First-principles data

A surface Hf atom (bonded to 6 O, and to F of the adsorbate; 0.8 Å below the adsorbate-free surface's top heavy atom) beside the adsorbed product of the step MoF6 → MoF5* + F* on bare monoclinic HfO2(-111) (coverage 0.76 per nm²) was studied in HSE06 ΔSCF on r²SCAN+rVV10 geometries (remark: its lab check passed, but had no case like this; the product may have lower forms; less sure for a transition metal in a compound), where its Hf 4f7/2 binding energy shift relative to the substrate peak equals 0.14 eV.